With r²SCAN, we obtain for PdCdCu3 in C2/c a volume per atom of 13.8 A^3/atom.
Calculations on Fe8Rh3Pt2Ni3 in Amm2 with SevenNet-0 (machine-learned potential) (remark: doubtful: it relaxed to a cell whose proportions differ from the given one's by over 8%) yield a volume per atom of 12.9 A^3/atom.